* Sr3In2Bi3 in Cmcm: r²SCAN+rVV10 indium electric field gradient (V_zz) -7.82 ×10²¹ V/m², (V_xx − V_yy)/V_zz at the In site 0.95, In NQCC (absolute value) 146 MHz, position of the highest-frequency peak in the indium NQR spectrum 22.4 MHz
* Au1 H1 Rb2 in Cmcm: r²SCAN+rVV10 shifted to the HSE06 gap refractive index n (λ → ∞) 2.34, optical dielectric constant 5.47, real refractive index (589 nm) 2.51, Δn(λ → ∞) 0.588, Δn(589 nm) 0.341, direct absorption onset at α = 1 μm⁻¹ 1.53 eV